First-principles data

Task: estimate the r2SCAN+rVV10 result for Tl$_2$USnTe$_4$ (space group P2/m).
Answer: ΔE$_f$ -0.59 eV per atom

Task: estimate the r2SCAN meta-GGA result for FeCo5 (space group P4/mmm).
Answer: ΔE$_f$ 0.00 eV per atom

Q: What does r2SCAN meta-GGA give for CaCrAl$_{11}$ (space group C2/m)?
A: The ΔE$_f$ is -0.12 eV per atom.

Q: What does r2SCAN meta-GGA give for Ba$_2$MgIn$_3$Al$_4$ (space group P$\bar{4}$m2)?
A: The ΔE$_f$ is -0.34 eV per atom.

Task: estimate the r2SCAN meta-GGA result for Ba$_4$Pa$_3$VO$_{12}$ (space group Im$\bar{3}$m).
Answer: ΔE$_f$ -3.39 eV per atom

Q: What does r2SCAN meta-GGA give for CaCe$_3$P$_4$ (space group Cmmm)?
A: The ΔE$_f$ is -1.65 eV per atom.

Q: What does r2SCAN meta-GGA give for Sr2Pd8P (space group Amm2)?
A: The ΔE$_f$ is -0.61 eV per atom.

Q: What does r2SCAN+rVV10 give for C10H8AuCl2N3O3 (space group C2/c)?
A: The ΔE$_f$ is -0.13 eV per atom.

Task: estimate the r2SCAN meta-GGA result for Ca$_3$Cu$_2$Ga$_9$ (space group Immm).
Answer: ΔE$_f$ -0.43 eV per atom

Q: What does r2SCAN meta-GGA give for Rb2U3O8(SeO3)2 (space group P-1)?
A: The ΔE$_f$ is -2.50 eV per atom.

Task: estimate the r2SCAN meta-GGA result for Sc$_3$Hf$_3$TiN$_8$ (space group R$\bar{3}$m).
Answer: ΔE$_f$ -1.97 eV per atom

Q: What does r2SCAN meta-GGA give for Rb$_2$Au$_2$Pb (space group C2/c)?
A: The ΔE$_f$ is -0.31 eV per atom.

Task: estimate the r2SCAN meta-GGA result for LaNi$_4$Ir (space group Cmmm).
Answer: ΔE$_f$ -0.32 eV per atom

Task: estimate the r2SCAN meta-GGA result for FeNi$_2$Ir (space group P4/mmm).
Answer: ΔE$_f$ -0.12 eV per atom

Task: estimate the r2SCAN meta-GGA result for Sc$_5$ZrPt$_4$ (space group P4/mmm).
Answer: ΔE$_f$ -1.04 eV per atom

Q: What does r2SCAN meta-GGA give for CuSnP (space group P$\bar{6}$m2)?
A: The ΔE$_f$ is 0.08 eV per atom.

Q: What does r2SCAN meta-GGA give for CaIn$_2$Si$_2$O$_8$ (space group P2$_1$/c)?
A: The ΔE$_f$ is -2.60 eV per atom.

Task: estimate the r2SCAN meta-GGA result for RbNaTcO$_4$ (space group I$\bar{4}$).
Answer: ΔE$_f$ -1.75 eV per atom

Task: estimate the r2SCAN+rVV10 result for RbYMgTe3 (space group Cmcm).
Answer: ΔE$_f$ -1.44 eV per atom

Q: What does r2SCAN meta-GGA give for CuIrTeO$_6$ (space group P$\bar{3}$1c)?
A: The ΔE$_f$ is -0.84 eV per atom.

Q: What does r2SCAN+rVV10 give for La$_2$SnBi (space group Cmcm)?
A: The ΔE$_f$ is -1.10 eV per atom.

Q: What does r2SCAN meta-GGA give for ZnIn2Ga9 (space group P4/mmm)?
A: The ΔE$_f$ is 0.12 eV per atom.

Q: What does r2SCAN+rVV10 give for Tl$_2$InSnBr$_5$ (space group Cmc2$_1$)?
A: The ΔE$_f$ is -0.80 eV per atom.

Task: estimate the r2SCAN meta-GGA result for Ca$_2$Zn$_4$Ge$_3$Si (space group P$\bar{4}$m2).
Answer: ΔE$_f$ -0.35 eV per atom